Calculated properties

Formula  Symmetry  System  Theory  Remark  Incompressibility [GPa]  measured
GaS  P-3m1, No. 164  -  rev-vdW-DF2  -  33  GaS (P63/mmc): bulk modulus = 37 GPa
PbNiRb₂O₄  P2/m, No. 10  -  CHGNet 0.3.0 (machine-learned potential)  -  73  -
Al₂LiB₆  P6/mmm, No. 191  -  DFT-PBEsol  -  178  -
RhZrHf₄  P4/mmm, No. 123  -  PET-OMAD-S (machine-learned potential)  -  103  -
Cd₄STe₃  P3m1, No. 156  -  DFT-r2SCAN  -  43  -
Ga₄Al₂As₃Bi₃  P3m1, No. 156  on the lattice of Ga4Al2As3Sb3  PET-OMAD-S (machine-learned potential)  -  61  -
Hg₃CdS₄  P-43m, No. 215  on the lattice of MgHg3S4  BLYP  -  51  -
In₆Sr₂Ge  P-3m1, No. 164  -  DFT-r2SCAN  -  42  -
B2 RuV  Pm-3m, No. 221  started as CsCl type  PET-OMat-S (machine-learned potential)  -  227  -
Mg₃Ru₂Ti₃  P-62m, No. 189  -  MACE-MPA-0 (machine-learned potential)  -  96  -
WMnBa₂O₆  I4/mmm, No. 139  -  DFT-PBEsol  not the ground state  113  -
CoPSe  P213  on the lattice of CoPS  DFT-r2SCAN  -  226  -
HfMn₂TeO₈  Cmmm, No. 65  -  MACE-MPA-0 (machine-learned potential)  doubtful: it relaxed to a cell whose proportions differ from the given one's by over 8%  147  -
GaNiIrLi  F-43m, No. 216  -  PET-OMat-S (machine-learned potential)  -  154  -
Nb2Ir2GaBi  I-42d  -  HSE12s  -  190  -
BaCrSe3  Pm-3m  -  DFT-r2SCAN  not the ground state  58  -